DFT results

compound, space group, functional, result
C14H8Cu2N6O, C2/c, r2SCAN+rVV10, Cu 3d PDOS per atom integrated over occupied states 9.6; DOS-weighted average of E − E_VBM over occupied Cu 3d states -1.01 eV; C 2p PDOS per atom integrated over occupied states 2.5; DOS-weighted average of E − E_VBM over occupied C 2p states -5.99 eV; O 2p PDOS per atom integrated over occupied states 3.8; DOS-weighted average of E − E_VBM over occupied O 2p states -7.76 eV
Li2Ce2Ge3, Cmcm, DFT (r2SCAN), "Ge 4p PDOS per atom integrated over occupied states 3.1; germanium 4p band centre (filled states only, Fermi level at zero) -2.15 eV"
AuIr2La6Rh, R3, DFT (r2SCAN), "Ir 5d PDOS per atom integrated over occupied states 8.0; iridium 5d band centre (filled states only, Fermi level at zero) -2.76 eV; Au 5d PDOS per atom integrated over occupied states 9.5; gold 5d band centre (filled states only, Fermi level at zero) -5.23 eV"
Sr2MnSn2O8, C2/m, r2SCAN+U, Mn 3d PDOS per atom integrated over occupied states 4.7; DOS-weighted average of E − E_VBM over occupied Mn 3d states -3.41 eV; Sn 5s PDOS per atom integrated over occupied states 0.7; DOS-weighted average of E − E_VBM over occupied Sn 5s states -5.84 eV; Sn 5p PDOS per atom integrated over occupied states 0.9; DOS-weighted average of E − E_VBM over occupied Sn 5p states -3.31 eV
As2BNi8, C2/m, DFT (r2SCAN), "As 4p PDOS per atom integrated over occupied states 3.8; arsenic 4p band centre (filled states only, Fermi level at zero) -5.75 eV"
Ba2H6Ni, Cmce, DFT (r2SCAN), Ba 5p PDOS per atom integrated over occupied states 6.0; DOS-weighted average of E − E_VBM over occupied Ba 5p states -12.45 eV; Ni 3d PDOS per atom integrated over occupied states 8.9; DOS-weighted average of E − E_VBM over occupied Ni 3d states -1.20 eV; H 1s PDOS per atom integrated over occupied states 1.5; DOS-weighted average of E − E_VBM over occupied H 1s states -2.81 eV
B2Co3Lu, P6/mmm, DFT (r2SCAN), "Lu 5d PDOS per atom integrated over occupied states 2.3; lutetium 5d band centre (filled states only, Fermi level at zero) -3.04 eV; Lu 4f PDOS per atom integrated over occupied states 14; lutetium 4f band centre (filled states only, Fermi level at zero) -4.12 eV; Co 3d PDOS per atom integrated over occupied states 7.8; cobalt 3d band centre (filled states only, Fermi level at zero) -2.15 eV"
InNbO6Sr2, Fm-3m, DFT (r2SCAN), In 5s PDOS per atom integrated over occupied states 0.5; DOS-weighted average of E − E_VBM over occupied In 5s states -5.39 eV; In 5p PDOS per atom integrated over occupied states 0.7; DOS-weighted average of E − E_VBM over occupied In 5p states -3.39 eV; Nb 4d PDOS per atom integrated over occupied states 2.6; DOS-weighted average of E − E_VBM over occupied Nb 4d states -3.54 eV
C15H14N4O, P-1, r2SCAN+rVV10, N 2p PDOS per atom integrated over occupied states 3.6; DOS-weighted average of E − E_VBM over occupied N 2p states -4.80 eV
Lu2Ge2O7 (lutetium digermanate), P-1, DFT (r2SCAN), Lu 5d PDOS per atom integrated over occupied states 1.1; DOS-weighted average of E − E_VBM over occupied Lu 5d states -2.90 eV; Lu 4f PDOS per atom integrated over occupied states 14; DOS-weighted average of E − E_VBM over occupied Lu 4f states -1.87 eV; Ge 4s PDOS per atom integrated over occupied states 0.5; DOS-weighted average of E − E_VBM over occupied Ge 4s states -7.00 eV
layered LiCoO2, R-3m, r2SCAN+U, Co 3d PDOS per atom integrated over occupied states 7.2; DOS-weighted average of E − E_VBM over occupied Co 3d states -2.05 eV; O 2p PDOS per atom integrated over occupied states 5.1; DOS-weighted average of E − E_VBM over occupied O 2p states -3.37 eV
AgCs2NbS4, Fddd, r2SCAN+rVV10, Cs 5p PDOS per atom integrated over occupied states 6.0; DOS-weighted average of E − E_VBM over occupied Cs 5p states -8.07 eV; Ag 4d PDOS per atom integrated over occupied states 9.7; DOS-weighted average of E − E_VBM over occupied Ag 4d states -3.73 eV; Nb 4d PDOS per atom integrated over occupied states 3.9; S 3p PDOS per atom integrated over occupied states 4.8
HgCN2 (mercuric cyanamide), P21/c, r2SCAN+rVV10, Hg 5d PDOS per atom integrated over occupied states 9.8; DOS-weighted average of E − E_VBM over occupied Hg 5d states -6.10 eV; C 2p PDOS per atom integrated over occupied states 2.0; DOS-weighted average of E − E_VBM over occupied C 2p states -4.92 eV; N 2p PDOS per atom integrated over occupied states 4.0; DOS-weighted average of E − E_VBM over occupied N 2p states -4.04 eV
Br3Cl2IK6, C2/m, r2SCAN+rVV10, Cl 3p PDOS per atom integrated over occupied states 5.8; DOS-weighted average of E − E_VBM over occupied Cl 3p states -1.24 eV
Hf2TaFe, P4/mmm, DFT (r2SCAN), "Hf 5d PDOS per atom integrated over occupied states 3.1; hafnium 5d band centre (filled states only, Fermi level at zero) -2.06 eV; Ta 5d PDOS per atom integrated over occupied states 4.0; tantalum 5d band centre (filled states only, Fermi level at zero) -1.66 eV; Fe 3d PDOS per atom integrated over occupied states 6.9; iron 3d band centre (filled states only, Fermi level at zero) -1.55 eV"
CsGa2I8Rb, R-3, r2SCAN+rVV10, Ga 4p PDOS per atom integrated over occupied states 1.8; I 5p PDOS per atom integrated over occupied states 5.3; DOS-weighted average of E − E_VBM over occupied I 5p states -1.14 eV
ZrTi4, I4/m, DFT (r2SCAN), "Zr 4d PDOS per atom integrated over occupied states 3.5; zirconium 4d band centre (filled states only, Fermi level at zero) -1.45 eV; Ti 3d PDOS per atom integrated over occupied states 2.9; titanium 3d band centre (filled states only, Fermi level at zero) -1.18 eV"
CaCu5-type Cu5La, -, DFT (r2SCAN), "La 5d PDOS per atom integrated over occupied states 2.5; lanthanum 5d band centre (filled states only, Fermi level at zero) -2.81 eV; La 4f PDOS per atom integrated over occupied states 0.2; lanthanum 4f band centre (filled states only, Fermi level at zero) -2.55 eV; Cu 3d PDOS per atom integrated over occupied states 9.7; copper 3d band centre (filled states only, Fermi level at zero) -3.22 eV"
K2GeF6, P63mc, DFT (r2SCAN), F 2p PDOS per atom integrated over occupied states 5.6; DOS-weighted average of E − E_VBM over occupied F 2p states -1.30 eV
CuPt-ordered Ga2AsP, R3m, DFT (r2SCAN), Ga 4s PDOS per atom integrated over occupied states 1.0; DOS-weighted average of E − E_VBM over occupied Ga 4s states -7.19 eV; Ga 4p PDOS per atom integrated over occupied states 1.9; As 4s PDOS per atom integrated over occupied states 1.4; DOS-weighted average of E − E_VBM over occupied As 4s states -10.98 eV; As 4p PDOS per atom integrated over occupied states 3.6
OSiYb3, Pnma, DFT (r2SCAN), "Yb 5d PDOS per atom integrated over occupied states 1.5; ytterbium 5d band centre (filled states only, Fermi level at zero) -3.51 eV; Yb 4f PDOS per atom integrated over occupied states 13.8; ytterbium 4f band centre (filled states only, Fermi level at zero) -0.31 eV; Si 3p PDOS per atom integrated over occupied states 3.0; silicon 3p band centre (filled states only, Fermi level at zero) -2.30 eV"
K2AgZnBr5, Cmc21, r2SCAN+rVV10, Br 4p PDOS per atom integrated over occupied states 5.7; DOS-weighted average of E − E_VBM over occupied Br 4p states -2.27 eV
BiCs4Rb2Sb, P-6m2, r2SCAN+rVV10, Bi 6p PDOS per atom integrated over occupied states 4.7; DOS-weighted average of E − E_VBM over occupied Bi 6p states -0.39 eV; Sb 5s PDOS per atom integrated over occupied states 1.8; DOS-weighted average of E − E_VBM over occupied Sb 5s states -7.25 eV; Sb 5p PDOS per atom integrated over occupied states 4.7; DOS-weighted average of E − E_VBM over occupied Sb 5p states -0.43 eV
CuNi4Zn, Cmmm, DFT (r2SCAN), "Ni 3d PDOS per atom integrated over occupied states 8.9; nickel 3d band centre (filled states only, Fermi level at zero) -2.04 eV; Cu 3d PDOS per atom integrated over occupied states 9.8; copper 3d band centre (filled states only, Fermi level at zero) -3.13 eV; Zn 3d PDOS per atom integrated over occupied states 10; zinc 3d band centre (filled states only, Fermi level at zero) -7.45 eV"